Calculated properties

Q: What does r2SCAN meta-GGA give for a (110) slab of chalcopyrite-type BeSiP2?
A: The valence band maximum below the vacuum level is 5.84 eV.

Q: What does r2SCAN meta-GGA give for a (100) slab of half-Heusler MgLiP (space group F-43m, cubic)?
A: The valence band maximum below the vacuum level is 4.19 eV.

Task: estimate the r2SCAN meta-GGA result for a (110) slab of AgBa2O3 (space group Immm, orthorhombic).
Answer: valence band maximum below the vacuum level 3.89 eV

Q: What does r2SCAN meta-GGA give for a (100) slab of BaS2C2N2 (space group C2/c, monoclinic)?
A: The valence band maximum below the vacuum level is 6.54 eV.

Q: What does r2SCAN meta-GGA give for the (110) surface of LiMgAs (space group F-43m)?
A: The valence band maximum below the vacuum level is 4.73 eV.

Task: estimate the r2SCAN meta-GGA result for a (100) slab of FeSbO4 (space group I4_1md, tetragonal).
Answer: valence band maximum below the vacuum level 7.06 eV

Q: What does r²SCAN+rVV10 give for the (110) surface of chalcopyrite LiInTe2 (space group I-42d)?
A: The valence band maximum below the vacuum level is 5.85 eV.

Task: estimate the r²SCAN+rVV10 result for a (110) slab of PbNaRbO3 (space group Cmcm, orthorhombic).
Answer: valence band maximum below the vacuum level 4.54 eV

Q: What does r²SCAN+rVV10 give for a (010) slab of euclase (BeAlSiO5H)?
A: The valence band maximum below the vacuum level is 7.33 eV.

Q: What does r²SCAN+rVV10 give for a (112) slab of Bi2Ba5O2 (space group P4/mmm, tetragonal)?
A: The valence band maximum below the vacuum level is 3.06 eV.

Task: estimate the r²SCAN+rVV10 result for a (010) slab of InAsTe3 (space group Cmc2_1, orthorhombic).
Answer: valence band maximum below the vacuum level 5.29 eV

Q: What does r2SCAN meta-GGA give for a (110) slab of cubic BP?
A: The valence band maximum below the vacuum level is 5.68 eV.

Q: What does r2SCAN meta-GGA give for the (001) surface of kyanite (Al2SiO5) (space group P-1)?
A: The valence band maximum below the vacuum level is 7.46 eV.

Q: What does r2SCAN meta-GGA give for a (0001) slab of BaNb2O11P2 (space group R-3m, rhombohedral)?
A: The valence band maximum below the vacuum level is 5.35 eV.

Q: What does r2SCAN meta-GGA give for a (10-12) slab of CrLaTeO6 (space group P-31c, trigonal)?
A: The valence band maximum below the vacuum level is 4.79 eV.

Task: estimate the r2SCAN meta-GGA result for the (001) surface of CaBi6V4O20 (space group P-1).
Answer: valence band maximum below the vacuum level 5.52 eV

Task: estimate the r²SCAN+U result for a (01-12) slab of rhombohedral FeCuO2.
Answer: valence band maximum below the vacuum level 5.40 eV

Task: estimate the r2SCAN meta-GGA result for a (110) slab of AlMg2AgSe4 (space group Pmn2_1, orthorhombic).
Answer: valence band maximum below the vacuum level 6.07 eV

Task: estimate the r²SCAN+U result for a (112) slab of Ni2O5S (space group I4_1/amd, tetragonal).
Answer: valence band maximum below the vacuum level 5.90 eV

Q: What does r²SCAN+rVV10 give for a (100) slab of CoC5H5O4NS·3H2O (space group P2_1, monoclinic)?
A: The valence band maximum below the vacuum level is 5.16 eV.

Q: What does r²SCAN+rVV10 give for a (11-1) slab of Sn2Tl2S5 (space group C2/c, monoclinic)?
A: The valence band maximum below the vacuum level is 5.70 eV.

Q: What does r2SCAN meta-GGA give for a (001) slab of CrBa2O5 (space group C2/m, monoclinic) (treated as non-magnetic)?
A: The valence band maximum below the vacuum level is 5.44 eV.

Q: What does r²SCAN+rVV10 give for a (10-10) slab of wurtzite SiC?
A: The valence band maximum below the vacuum level is 5.80 eV.
When SiC (phase not stated) is measured, the ionisation energy is 6.46 eV (p-type; sum of electron affinity and band gap).

Task: estimate the r²SCAN+rVV10 result for the (001) surface of HoTiO3Cl (space group C2/m) (remark: 4f levels left out).
Answer: valence band maximum below the vacuum level 7.79 eV